Computed values

Task: estimate the r²SCAN+rVV10 result for Ag2HgGeTe4 (No. 121).
Answer: interband ε2 (0.5 eV) 4.5, interband ε2 (0.75 eV) 5.6, interband ε2 (1 eV) 8.5, interband ε2 (1.25 eV) 9.8, interband ε2 (1.5 eV) 8.7 and interband ε2 (2 eV) 6.1